Computed values

- aqueous conversion of [ReO3(C4H5O6)(H2O)] (octahedral, singlet, ligand bound by 1 alcohol O and 1 carboxyl O, protonated at alcohol O and carboxyl O ×2) to [ReO3(C4H5O6)] (octahedral, singlet, ligand bound by 1 alcohol O, 1 alcohol OH and 1 carboxyl O, protonated at carboxyl O ×2 and coordinated alcohol O), balanced by liquid water; ligand, in any protonation state: L-tartrate: ωB97M-V/SMD//B3LYP-D4 with 12 explicit outer waters and a learned potential's vibrations (remark: not checked against measurements; unsure by about 10 kJ/mol) standard-state Gibbs free energy change (25 °C) 11.0 kJ/mol